Simulation summary

Crystal	Space group	System	Functional	Result
Pt4Pd3Al	C2/m	Ga substituting for Al, 1 in 4	r2SCAN	unit-cell parameter a 5.535 angstrom; b 5.536 angstrom; cell length c 8.233 angstrom; ⟨dNN⟩ (dopant site, 12-fold coordination) 2.735 angstrom; volume change per atom 0.151 %
zirconium niobium carbide Zr₃NbC₄	Cmmm	B-for-C substitution (next to 2 Nb and 4 Zr), with 6.25% boron	r2SCAN	unit-cell parameter a 6.598 angstrom; b 9.306 angstrom; cell length c 3.292 angstrom; ⟨dNN⟩ (dopant site, 6-fold coordination) 2.355 angstrom; volume change per atom 0.646 %